Computed values

## alpha-Al2O3 (R-3c, rhombohedral), rhenium substituting for aluminum (Re_{Al}), charge +2, spin 1, about C1 symmetry, nucleus: O with 1 Re at 1.90 Å and 3 Al at 1.90 to 2.11 Å, 1.9 Å from the atom with the most spin
DD-PBE0 on HSE06 geometries results
remark: the sign means little, as η is near 1
¹⁷O NQCC: 3.08 MHz

## monoclinic HfO2 (P21/c, monoclinic), magnesium–lithium complex (Mg_{Hf}–Li_{i}), charge 0, spin 1/2, about C1 symmetry, nucleus: O with 1 Li at 1.97 Å and 3 Hf at 2.08 to 2.25 Å, 2.63 Å from the atom with the most spin
PBEsol on HSE06 geometries results
remark: this charge is never the stable one; the sign means little, as η is near 1
¹⁷O NQCC: 1.66 MHz